Calculated properties

* tetragonal Zn3Au4Hf (P4/mmm): r2SCAN unscreened Drude plasma energy 6.31 eV, lowest principal unscreened plasma frequency 6.14 eV, lowest plasmon energy ħω_pl 12.33 eV, localised surface plasmon Q factor (−ε1/ε2) for 633 nm light 0.51, total solar absorptance of an opaque surface 31 %, VLT (10 nm film) 29 %
* NiB4 (Cm): r2SCAN unscreened Drude plasma energy 2.43 eV, lowest principal unscreened plasma frequency 2.12 eV, lowest plasmon energy ħω_pl 23.60 eV, onset of interband transitions 0.35 eV, total solar absorptance of an opaque surface 56 %, VLT (10 nm film) 39 %
* trigonal Zn6Cu2Pt (P-3m1): r2SCAN unscreened Drude plasma energy 7.49 eV, lowest principal unscreened plasma frequency 6.70 eV, lowest plasmon energy ħω_pl 13.22 eV, localised surface plasmon Q factor (−ε1/ε2) for 633 nm light 0.87, total solar absorptance of an opaque surface 26 %, VLT (10 nm film) 24 %
* tetragonal Sn4AuRh3La2 (P-4m2): r2SCAN unscreened Drude plasma energy 4.14 eV, lowest principal unscreened plasma frequency 2.89 eV, lowest plasmon energy ħω_pl 13.35 eV, localised surface plasmon Q factor (−ε1/ε2) for 633 nm light 0.10, total solar absorptance of an opaque surface 42 %, VLT (10 nm film) 36 %
* rhombohedral GaY8P3Te4 (R-3m): r²SCAN+rVV10 unscreened Drude plasma energy 3.05 eV, lowest principal unscreened plasma frequency 2.49 eV, lowest plasmon energy ħω_pl 15.93 eV, total solar absorptance of an opaque surface 65 %, VLT (10 nm film) 57 %, spectral width of the hyperbolic regime 0.00 eV
* Zr3Co2RhGa3 (P-62m): r2SCAN unscreened Drude plasma energy 2.75 eV, lowest principal unscreened plasma frequency 2.31 eV, lowest plasmon energy ħω_pl 17.08 eV, total solar absorptance of an opaque surface 48 %, VLT (10 nm film) 16 %, spectral width of the hyperbolic regime 0.00 eV
* CoNiZn2 (P4/mmm): r2SCAN unscreened Drude plasma energy 5.72 eV, lowest principal unscreened plasma frequency 5.27 eV, lowest plasmon energy ħω_pl 14.92 eV, localised surface plasmon Q factor (−ε1/ε2) for 633 nm light 0.23, total solar absorptance of an opaque surface 40 %, VLT (10 nm film) 31 %
* orthorhombic ZnAg3Mg2 (Cmmm): r2SCAN unscreened Drude plasma energy 7.65 eV, lowest principal unscreened plasma frequency 7.37 eV, lowest plasmon energy ħω_pl 8.04 eV, localised surface plasmon Q factor (−ε1/ε2) for 633 nm light 0.83, total solar absorptance of an opaque surface 20 %, VLT (10 nm film) 27 %
* tetragonal Al8Cu4Tb (I4/mmm): r2SCAN unscreened Drude plasma energy 4.50 eV, lowest principal unscreened plasma frequency 4.42 eV, lowest plasmon energy ħω_pl 16.30 eV, localised surface plasmon Q factor (−ε1/ε2) for 633 nm light 0.09, total solar absorptance of an opaque surface 33 %, VLT (10 nm film) 13 %
* cubic Ir5NiS8 (F-43m): r2SCAN unscreened Drude plasma energy 2.92 eV, lowest plasmon energy ħω_pl 22.74 eV, total solar absorptance of an opaque surface 55 %, VLT (10 nm film) 41 %, average imaginary part of the interband relative permittivity (800–2500 nm) 20
* Mg3CuSi2 (Pnma): r2SCAN unscreened Drude plasma energy 3.53 eV, lowest principal unscreened plasma frequency 2.85 eV, lowest plasmon energy ħω_pl 14.60 eV, localised surface plasmon Q factor (−ε1/ε2) for 633 nm light 0.20, total solar absorptance of an opaque surface 41 %, VLT (10 nm film) 24 %
* orthorhombic Au2CuSr2 (Immm): r2SCAN unscreened Drude plasma energy 4.68 eV, lowest principal unscreened plasma frequency 3.66 eV, lowest plasmon energy ħω_pl 8.11 eV, localised surface plasmon Q factor (−ε1/ε2) for 633 nm light 1.3, total solar absorptance of an opaque surface 36 %, VLT (10 nm film) 50 %
* monoclinic Sn2AgSbTe4 (P2/m): r²SCAN+rVV10 unscreened Drude plasma energy 2.53 eV, lowest principal unscreened plasma frequency 1.89 eV, lowest plasmon energy ħω_pl 15.22 eV, localised surface plasmon Q factor (−ε1/ε2) for 633 nm light 0.44, total solar absorptance of an opaque surface 32 %, VLT (10 nm film) 18 %
* rhombohedral InY8Sb3Te4 (R-3m): r²SCAN+rVV10 unscreened Drude plasma energy 3.27 eV, lowest plasmon energy ħω_pl 15.17 eV, total solar absorptance of an opaque surface 62 %, VLT (10 nm film) 45 %, spectral width of the hyperbolic regime 0.00 eV, average imaginary part of the interband relative permittivity (800–2500 nm) 11
* monoclinic Zr8Te2S (C2/m): r2SCAN unscreened Drude plasma energy 2.42 eV, lowest principal unscreened plasma frequency 1.92 eV, lowest plasmon energy ħω_pl 17.90 eV, total solar absorptance of an opaque surface 43 %, VLT (10 nm film) 23 %, spectral width of the hyperbolic regime 0.00 eV
* LaAmO4 (R-3m): r2SCAN unscreened Drude plasma energy 1.54 eV, lowest principal unscreened plasma frequency 0.32 eV, lowest plasmon energy ħω_pl 13.95 eV, total solar absorptance of an opaque surface 77 %, VLT (10 nm film) 70 %, spectral width of the hyperbolic regime 0.00 eV